[PBEsol on r2SCAN+rVV10 geometries] perovskite SrTiO3 with 1 Al for Ti and 1 Nb for Ti in 4 formula units, lowest arrangement found, stress-free, space group P4/m, pseudocubic axes a ≤ b ≤ c (remark: not checked against measurements): mean Born effective charge Z*aa of Sr = 2.53 e, average Z*bb(Sr) = 2.53 e, average dynamical effective charge of strontium in the c direction = 2.63 e, mean Born effective charge Z*aa of Nb = 8.29 e, average Z*bb(Nb) = 8.29 e, average dynamical effective charge of niobium in the c direction = 6.24 e
[PBEsol on r2SCAN+rVV10 geometries] perovskite SrTiO3 with 1 La for Sr and 1 Al for Ti in 8 formula units, one quasi-random cell, stress-free, space group P1, pseudocubic axes a ≤ b ≤ c (remark: not checked against measurements): mean Born effective charge Z*aa of Sr = 2.57 e, average Z*bb(Sr) = 2.57 e, average dynamical effective charge of strontium in the c direction = 2.57 e, mean Born effective charge Z*aa of La = 4.03 e, average Z*bb(La) = 4.23 e, average dynamical effective charge of lanthanum in the c direction = 4.30 e
[PBEsol on r2SCAN+rVV10 geometries] perovskite SrTiO3 supercell of 4 formula units with 2 Ti replaced by Nb and 1 Sr removed, lowest arrangement found, stress-free, space group C2, pseudocubic axes a ≤ b ≤ c (remark: not checked against measurements): mean Born effective charge Z*aa of Sr = 2.48 e, average Z*bb(Sr) = 2.49 e, average dynamical effective charge of strontium in the c direction = 2.55 e, mean Born effective charge Z*aa of Ti = 7.50 e, average Z*bb(Ti) = 7.37 e, average dynamical effective charge of titanium in the c direction = 7.00 e
[PBEsol on r2SCAN+rVV10 geometries] perovskite SrTiO3 with 5 Ti replaced by Hf in a supercell of 8 formula units, one quasi-random cell, stress-free, space group P1, pseudocubic axes a ≤ b ≤ c (remark: not checked against measurements): mean Born effective charge Z*aa of Sr = 2.50 e, average Z*bb(Sr) = 2.53 e, average dynamical effective charge of strontium in the c direction = 2.57 e, mean Born effective charge Z*aa of Ti = 6.08 e, average Z*bb(Ti) = 6.08 e, average dynamical effective charge of titanium in the c direction = 6.09 e
[PBEsol on r2SCAN+rVV10 geometries] SrSnO3 perovskite, (111) film at +2% biaxial strain, space group P21/c, pseudocubic axes a ≤ b ≤ c (remark: not checked against measurements): mean Born effective charge Z*aa of Sr = 2.53 e, average Z*bb(Sr) = 2.53 e, average dynamical effective charge of strontium in the c direction = 2.50 e, mean Born effective charge Z*aa of Sn = 4.30 e, average Z*bb(Sn) = 4.30 e, average dynamical effective charge of tin in the c direction = 4.32 e
[PBEsol on r2SCAN+rVV10 geometries] Ruddlesden-Popper Sr3Ti2O7 with 1 Ba for Sr in 2 formula units, stress-free, space group Cmmm, the ideal Ruddlesden-Popper cell's axes a ≤ b (remark: not checked against measurements): mean Born effective charge Z*aa of Sr = 2.41 e, average Z*bb(Sr) = 2.41 e, average dynamical effective charge of strontium in the c direction = 2.80 e, mean Born effective charge Z*aa of Ba = 2.80 e, average Z*bb(Ba) = 2.80 e, average dynamical effective charge of barium in the c direction = 2.31 e
[PBEsol on r2SCAN+rVV10 geometries] perovskite SrTiO3 with 4 Sr replaced by Ca in a supercell of 8 formula units, one quasi-random cell, (110) film at -2% biaxial strain, space group Pm, pseudocubic axes a ≤ b (remark: not checked against measurements; for one orientation of the dopants): mean Born effective charge Z*aa of Sr = 2.52 e, average Z*bb(Sr) = 2.67 e, average dynamical effective charge of strontium in the c direction = 2.46 e, mean Born effective charge Z*aa of Ca = 2.56 e, average Z*bb(Ca) = 2.46 e, average dynamical effective charge of calcium in the c direction = 2.58 e
[PBEsol on r2SCAN+rVV10 geometries] perovskite SrTiO3 with 5 Ti replaced by Zr in a supercell of 8 formula units, one quasi-random cell, stress-free, space group P1, pseudocubic axes a ≤ b ≤ c (remark: not checked against measurements): mean Born effective charge Z*aa of Sr = 2.49 e, average Z*bb(Sr) = 2.53 e, average dynamical effective charge of strontium in the c direction = 2.56 e, mean Born effective charge Z*aa of Ti = 5.98 e, average Z*bb(Ti) = 5.99 e, average dynamical effective charge of titanium in the c direction = 6.21 e
[PBEsol on r2SCAN+rVV10 geometries] perovskite SrTiO3 supercell of 8 formula units with 1 Ti replaced by Mg and 1 O removed, lowest arrangement found, stress-free, space group P1, pseudocubic axes a ≤ b ≤ c (remark: not checked against measurements; its symmetry isn't settled): mean Born effective charge Z*aa of Sr = 2.61 e, average Z*bb(Sr) = 2.48 e, average dynamical effective charge of strontium in the c direction = 2.49 e, mean Born effective charge Z*aa of Ti = 6.52 e, average Z*bb(Ti) = 6.65 e, average dynamical effective charge of titanium in the c direction = 6.68 e
[PBEsol on r2SCAN+rVV10 geometries] perovskite SrTiO3 with 5 Sr replaced by Ba in a supercell of 8 formula units, one quasi-random cell, stress-free, space group Cm, pseudocubic axes a ≤ b ≤ c (remark: not checked against measurements): mean Born effective charge Z*aa of Sr = 2.60 e, average Z*bb(Sr) = 2.58 e, average dynamical effective charge of strontium in the c direction = 2.58 e, mean Born effective charge Z*aa of Ba = 2.77 e, average Z*bb(Ba) = 2.79 e, average dynamical effective charge of barium in the c direction = 2.79 e
[PBEsol on r2SCAN+rVV10 geometries] perovskite SrHfO3 supercell of 8 formula units with 1 Hf replaced by Ca and 1 O removed, lowest arrangement found, stress-free, space group P1, pseudocubic axes a ≤ b ≤ c (remark: not checked against measurements): mean Born effective charge Z*aa of Sr = 2.61 e, average Z*bb(Sr) = 2.44 e, average dynamical effective charge of strontium in the c direction = 2.43 e, mean Born effective charge Z*aa of Hf = 5.26 e, average Z*bb(Hf) = 5.49 e, average dynamical effective charge of hafnium in the c direction = 5.48 e
[PBEsol on r2SCAN+rVV10 geometries] Ruddlesden-Popper Sr3Ti2O7, (001) film at +3% biaxial strain, space group Cmc21, the ideal Ruddlesden-Popper cell's axes a ≤ b (remark: not checked against measurements): mean Born effective charge Z*aa of Sr = 2.45 e, average Z*bb(Sr) = 2.45 e, average dynamical effective charge of strontium in the c direction = 2.68 e, mean Born effective charge Z*aa of Ti = 6.05 e, average Z*bb(Ti) = 6.05 e, average dynamical effective charge of titanium in the c direction = 5.85 e
[PBEsol on r2SCAN+rVV10 geometries] SrTiO3 perovskite, (001) film at +3% biaxial strain, space group Ima2, pseudocubic axes a ≤ b (remark: not checked against measurements): mean Born effective charge Z*aa of Sr = 2.60 e, average Z*bb(Sr) = 2.60 e, average dynamical effective charge of strontium in the c direction = 2.49 e, mean Born effective charge Z*aa of Ti = 5.78 e, average Z*bb(Ti) = 5.78 e, average dynamical effective charge of titanium in the c direction = 6.95 e
[PBEsol on r2SCAN+rVV10 geometries] perovskite-type SrTiO3 co-doped on the Ti sublattice with 1 Sc and 1 Ta per 4 formula units, lowest arrangement found, stress-free, space group P1, pseudocubic axes a ≤ b ≤ c (remark: not checked against measurements; its symmetry isn't settled): mean Born effective charge Z*aa of Sr = 2.51 e, average Z*bb(Sr) = 2.51 e, average dynamical effective charge of strontium in the c direction = 2.62 e, mean Born effective charge Z*aa of Ti = 6.69 e, average Z*bb(Ti) = 6.69 e, average dynamical effective charge of titanium in the c direction = 6.30 e
[PBEsol on r2SCAN+rVV10 geometries] perovskite SrTiO3 with 1 Sr replaced by Ca in a supercell of 8 formula units, stress-free, space group P1, pseudocubic axes a ≤ b ≤ c (remark: not checked against measurements): mean Born effective charge Z*aa of Sr = 2.52 e, average Z*bb(Sr) = 2.52 e, average dynamical effective charge of strontium in the c direction = 2.56 e, mean Born effective charge Z*aa of Ca = 2.48 e, average Z*bb(Ca) = 2.48 e, average dynamical effective charge of calcium in the c direction = 2.67 e
[PBEsol on r2SCAN+rVV10 geometries] perovskite SrTiO3 with 1 Ti replaced by Zr in a supercell of 4 formula units, (001) film at -2% biaxial strain, space group P4, pseudocubic axes a ≤ b (remark: not checked against measurements; for one orientation of the dopants): mean Born effective charge Z*aa of Sr = 2.48 e, average Z*bb(Sr) = 2.48 e, average dynamical effective charge of strontium in the c direction = 2.65 e, mean Born effective charge Z*aa of Zr = 6.50 e, average Z*bb(Zr) = 6.50 e, average dynamical effective charge of zirconium in the c direction = 6.35 e